Computed values

Task: estimate the PET-MAD-S 1.6 (machine-learned potential) result for a neutral Mo vacancy (next to 5 Al and 9 Mo) in Mo4Al3 (I4/mmm) (35-atom cell, Al-rich).
Answer: energy of formation 2.35 eV

Task: estimate the AM05 result for a neutral Cd vacancy (site 3 of 3) in Cd3ZnS2Te2 (P3m1) (32-atom cell, from the pure elements) (remark: doubtful: it includes the strain energy of another functional's geometry).
Answer: energy of formation 2.54 eV